Calculated properties

Formula, Symmetry, System, measured, Functional, Remark, Result
Al4PAs2Sb, R3m, +2% uniaxial strain along [0001], -, PET-MAD-S 1.6 (machine-learned potential), -, mean κ_lat (T = 300 K) 30.82 W/m-K; basal-plane (⊥ c) lattice thermal conductivity at room temperature 38.00 W/m-K; average lattice thermal conductivity of the isotopically pure crystal at room temperature 31.10 W/m-K
2H-CuAlO2, P63/mmc, -, "CuAlO2 (delafossite, R-3m): thermal conductivity = 3.5 W/(m K) (298 K), thermal conductivity = 3.5 W/(m K) (298 K, bulk material)", PET-OMat-S (machine-learned potential), -, mean κ_lat (T = 300 K) 45.49 W/m-K; basal-plane (⊥ c) lattice thermal conductivity at room temperature 44.42 W/m-K; κ_L along the c axis at room temperature 47.64 W/m-K; average lattice thermal conductivity of the isotopically pure crystal at room temperature 46.05 W/m-K
tetragonal Sr2GeO4 (strontium orthogermanate), "I4/mmm, #139", ε_biax = +0.5% in the (001) plane, -, PET-MAD-S 1.6 (machine-learned potential), -, mean κ_lat (T = 300 K) 8.751 W/m-K; basal-plane (⊥ c) lattice thermal conductivity at room temperature 9.412 W/m-K; κ_L along the c axis at room temperature 7.429 W/m-K; average lattice thermal conductivity of the isotopically pure crystal at room temperature 8.804 W/m-K
trigonal ordered Cd0.5Hg0.5S, "P3m1, #156", 4/4 SL, -, PBEsol, -, mean κ_lat (T = 300 K) 2.253 W/m-K; basal-plane (⊥ c) lattice thermal conductivity at room temperature 2.569 W/m-K; average lattice thermal conductivity of the isotopically pure crystal at room temperature 2.301 W/m-K
rock-salt BaTe, Fm-3m, at 0.5 GPa, -, PET-OMAD-S+D3(BJ) (machine-learned potential), -, mean κ_lat (T = 300 K) 9.955 W/m-K; average lattice thermal conductivity of the isotopically pure crystal at room temperature 10.16 W/m-K
hexagonal ordered Sn0.25Si0.75, "P-6m2, #187", uniaxial [0001] strain of +0.5%, -, PET-OMat-S (machine-learned potential), -, mean κ_lat (T = 300 K) 31.79 W/m-K; basal-plane (⊥ c) lattice thermal conductivity at room temperature 38.20 W/m-K; κ_L along the c axis at room temperature 18.96 W/m-K; average lattice thermal conductivity of the isotopically pure crystal at room temperature 34.46 W/m-K
trigonal ZnBeSeTe, "P3m1, #156", pressurized to 0.5 GPa, -, r2SCAN, -, mean κ_lat (T = 300 K) 20.82 W/m-K; basal-plane (⊥ c) lattice thermal conductivity at room temperature 22.56 W/m-K; κ_L along the c axis at room temperature 17.36 W/m-K; average lattice thermal conductivity of the isotopically pure crystal at room temperature 22.86 W/m-K
sphalerite (zinc(II) sulfide), -, -, "thermal conductivity = 27 W/(m K) (cubic, single crystal, undoped)", PET-MAD-S 1.6 (machine-learned potential), -, mean κ_lat (T = 300 K) 43.66 W/m-K; average lattice thermal conductivity of the isotopically pure crystal at room temperature 50.29 W/m-K
rhombohedral MgSiO3 (magnesium metasilicate), "R32, #155", pressurized to 6 GPa, "MgSiO3 (enstatite, Pbca) at ambient pressure: thermal conductivity = 4.47 W/(m K) (293 K), thermal conductivity = 4.34 W/(m K) (293 K)", PET-OMAD-S (machine-learned potential), -, mean κ_lat (T = 300 K) 20.08 W/m-K; basal-plane (⊥ c) lattice thermal conductivity at room temperature 17.40 W/m-K; κ_L along the c axis at room temperature 25.43 W/m-K; average lattice thermal conductivity of the isotopically pure crystal at room temperature 20.34 W/m-K
orthorhombic AlInBSb3, "Pmn21, #31", -, -, r2SCAN, doubtful, mean κ_lat (T = 300 K) 12.60 W/m-K; average lattice thermal conductivity of the isotopically pure crystal at room temperature 12.77 W/m-K
SrWO4, P2/c, -, "SrWO4 (I41/a): thermal conductivity = 3 W/(m K) (single crystal, 298 K)", PBEsol, doubtful, mean κ_lat (T = 300 K) 1.692 W/m-K; average lattice thermal conductivity of the isotopically pure crystal at room temperature 1.695 W/m-K
orthorhombic ordered AlP0.5Sb0.5, "Pmc21, #26", ε_biax = +0.5% in the (001) plane, -, PET-OMat-S+D3(BJ) (machine-learned potential), -, mean κ_lat (T = 300 K) 24.68 W/m-K; average lattice thermal conductivity of the isotopically pure crystal at room temperature 25.00 W/m-K